decomposition of surface-bound AlI3 to surface-bound AlI2 and iodine adatom on Cu(111) by harmonic transition-state theory on optB88-vdW//rev-vdW-DF2 (remark: the same calculation in rev-vdW-DF2 missed its lab check on barriers; it probably has a faster way to split) → log10 of the forward rate constant in s⁻¹ at 200 °C 11.5, log10 of the forward rate constant in s⁻¹ at 300 °C 11.7, log10 of the forward rate constant in s⁻¹ at 400 °C 11.8, log10 of the reverse rate coefficient in s⁻¹ per surface site at 300 °C, for unit coverages of the reacting species 12.0, base-10 logarithm of the reactive sticking coefficient at 300 °C 0.0
conversion of the ring species cyclo[CCHCH(O)CHCHCH]* to cyclo[CCH(O)CHCCHCH]* with release of H* onto W(110) by harmonic transition-state theory on RPBE//rev-vdW-DF2 → log10 of the forward rate constant in s⁻¹ at 200 °C 2.2, log10 of the forward rate constant in s⁻¹ at 300 °C 4.1, log10 of the forward rate constant in s⁻¹ at 400 °C 5.5, log10 of the reverse rate coefficient in s⁻¹ per surface site at 300 °C, for unit coverages of the reacting species 4.8
decomposition of adsorbed Co(CH2CHCH)(CO)3 to adsorbed Co(CO)3 and adsorbed CH2CHCH on the Co(0001) surface by harmonic transition-state theory on r2SCAN+rVV10//rev-vdW-DF2 (remark: the same calculation in rev-vdW-DF2 missed its lab check on barriers; its magnetic state may differ from rev-vdW-DF2's; the saddle is mainly another motion than the bond's breaking) → log10 of the forward rate constant in s⁻¹ at 200 °C 10.2, log10 of the forward rate constant in s⁻¹ at 300 °C 10.7, log10 of the forward rate constant in s⁻¹ at 400 °C 11.1
reaction Ru(CH3C(O)CHC(CH2)O)(acac)(CO)2* → Ru(acac)(CO)2* + CH3C(O)CHC(CH2)O* on Ru(0001) precovered with 15.7 Si per nm², 1.59 nm² cell, acac: acetylacetonate by harmonic transition-state theory on RPBE//rev-vdW-DF2 (remark: an adsorbed state may be short-lived; the search may have missed a lower arrangement of the layer; the barrier may be far too high, as the top wasn't joined to the reactant; no saddle, as the path falls straight to the products; further bonds break past the saddle) → log10 of the forward rate constant in s⁻¹ at 200 °C 2.6, log10 of the forward rate constant in s⁻¹ at 300 °C 4.2, log10 of the forward rate constant in s⁻¹ at 400 °C 5.3